* monoclinic HfO2 (P21/c), La on Hf's site next to interstitial Li, charge 0: r2SCAN (remark: such values missed their lab check, which had only other elements; the frozen core may make Hf's shifts 10 to 20% too large) initial-state Hf 4f core-level shift ΔEB with respect to the perfect crystal for the atom at 2.7 Å from the defect centre -0.09 eV, initial-state Hf 4f core-level shift ΔEB with respect to the perfect crystal for the atom at 2.9 Å from the defect centre 0.03 eV
* zircon-type HfSiO4, Si_Hf–N_O, q = +3: r2SCAN (remark: such values missed their lab check, which had only other elements) initial-state Hf 4f core-level shift ΔEB with respect to the perfect crystal for the atom at 3.1 Å from the defect centre 1.13 eV